DFT results

K2MoOF5 (I4mm) by RS-DDH => largest spin moment on one atom 0.917 μB